1. hexagonal LiBaSb (P6₃/mmc): evGW0@r²SCAN theoretical smallest direct gap 1.681 eV
2. monoclinic Cu₂SbNS₈ (C2): DD-r²SCANH theoretical smallest direct gap 1.811 eV
3. InGaAl4As6 (P3m1): PBEsol theoretical smallest direct gap 0.535 eV
4. Fr2CdTe2 (Ibam), on the lattice of Fr2ZnTe2: HSE06 theoretical smallest direct gap 2.605 eV